Simulation summary

We ran harmonic transition-state theory on rev-vdW-DF2 on the elementary step Si2H6* → SiH3SiH2* + H* on the Si termination of NbSi2(10-12) at 6.5 nm⁻² Br precoverage (1.53 nm² cell) (remark: this method missed its lab check on clean surfaces' barriers; the surface itself rearranges; the layer rearranges into a higher form than its reference, and a lower one may exist; an adsorbed state may be short-lived; the saddle has no imaginary mode on a rigid slab; DFT didn't follow the whole path) and found that its log10 of the site-normalized backward rate constant in s⁻¹ at unit coverages, 300 °C is 4.1.

When the reaction BH2OC(CF3)(CHC(CF3)(O))* → BHOC(CF3)(CHC(CF3)(O))* + H* on Ir(100) is calculated with harmonic transition-state theory on rev-vdW-DF2 (remark: this method missed its lab check on barriers), the log10 of the site-normalized backward rate constant in s⁻¹ at unit coverages, 300 °C is 0.7 and the log10 of the probability of reaction per surface impingement from the gas at 300 °C is 0.0.

When the surface reaction H2O(ads) + F(ads) → HF(ads) + OH(ads) on Ru(0001) bearing 11.8 preadsorbed F per nm² (1.02 nm² cell) is calculated with harmonic transition-state theory on rev-vdW-DF2 (remark: this method missed its lab check on clean surfaces' barriers; an adsorbed state may be short-lived), the log10 of the site-normalized backward rate constant in s⁻¹ at unit coverages, 300 °C is 8.0.

We ran harmonic transition-state theory on RPBE//rev-vdW-DF2 on the reaction Co(CH3C(O)CC(CH3)O)(acac)2* → Co(acac)2* + CH3C(O)CC(CH3)O* on Co/Si-terminated CoSi2(110) (acac: acetylacetonate) (remark: the surface itself rearranges; the barrier may be too low, as DFT didn't follow the whole path; the saddle is mainly another motion than the bond's breaking) and found that its log10 of the site-normalized backward rate constant in s⁻¹ at unit coverages, 300 °C is 5.9.

We ran harmonic transition-state theory on optB88-vdW//rev-vdW-DF2 on the reaction Si3H8* → SiH3SiHSiH3* + H* on Ni-terminated δ-Ni2Si(100) (axes b < a < c) precovered with 2.9 CH2CHCH2 per nm² (1.05 nm² cell) (remark: the same calculation in rev-vdW-DF2 missed its lab check on clean surfaces' barriers; the layer rearranges into a higher form than its reference, and a lower one may exist; an adsorbate has partly split; an adsorbed state may be short-lived) and found that its log10 of the site-normalized backward rate constant in s⁻¹ at unit coverages, 300 °C is 10.0.

When the elementary step SiH2Cl2* → SiHCl2* + H* on the Si termination of Mo3Si(110) at 14.8 nm⁻² F precoverage (1.35 nm² cell) is calculated with harmonic transition-state theory on RPBE//rev-vdW-DF2 (remark: the surface itself rearranges; the layer rearranges into a higher form than its reference, and a lower one may exist; the layer rearranges into a lower form than its reference; the layer has a lower arrangement that the search missed; counts from the reactant's rearranged layer; may include a further rebuilding of the surface), the log10 of the site-normalized backward rate constant in s⁻¹ at unit coverages, 300 °C is 1.6.

We ran harmonic transition-state theory on r2SCAN+rVV10//rev-vdW-DF2 on the reaction MoCp(CO)2(NO)* + H* → Mo(CO)2(NO)* + CpH* on Mo(111) (remark: the same calculation in rev-vdW-DF2 missed its lab check on barriers; the saddle is only one stage's, and another may be higher; DFT didn't follow the whole path) and found that its log10 of the site-normalized backward rate constant in s⁻¹ at unit coverages, 300 °C is 3.7.

When the reaction Al(EtCp)(CH3)* → Al(CH3)* + (EtCp)* on Al/Ru-terminated RuAl(110) is calculated with harmonic transition-state theory on r2SCAN+rVV10//rev-vdW-DF2 (remark: the same calculation in rev-vdW-DF2 missed its lab check on barriers; the slab's lower magnetic state isn't used), the log10 of the site-normalized backward rate constant in s⁻¹ at unit coverages, 300 °C is 6.8.